DFT results

amorphous SiO2 with 4.1 OH per nm², band of the antisymmetric C-H stretch of CH3 bonded to C (2 modes per cell) at the reacting site after the step O-H* + Si(nPr)(OMe)3 → O-Si(nPr)(OMe)2* + MeOH, 1.5 nm² cell by rev-vdW-DF2 (remark: such values missed their lab check in r2SCAN+rVV10; one small patch, and a learned potential made the glass; the product may have lower forms) -> harmonic band position averaged over modes with intensities as weights 3006 cm-1
low-density a-InGaZnO4 model with ρ = 5.24 g·cm⁻³, Zn atom (bonded to 4 O at 1.92 to 2.20 Å), non-defective cell, melt-quench realization 8 by r2SCAN (remark: such values missed their lab check; a learned potential made the glass) -> nuclear quadrupole coupling constant C_Q of ⁶⁷Zn 37.9 MHz, quadrupolar asymmetry 0.22